Within MS1, RbBS2 (R-3c) (remark: doubtful: it includes the strain energy of another functional's geometry) is found to have an energy of formation of -1.0 eV per atom.
Within DFT-HSE06, the (100) ScRu2P2 surface (I4/mmm) (4.0 Å film) is found to have a calculated band gap of 0.0 eV.
BaCuGe3 (I4mm) was studied in HSE12s+SOC, where its density of states within about 0.2 eV of the Fermi level equals 0.181 states/eV per atom.
Within DFT-PBEsol, the (110) Pd3In2Sb surface (Cmcm) (12.2 Å film) is found to have a density of states within about 0.2 eV of the Fermi level of 0.480 states/eV per atom.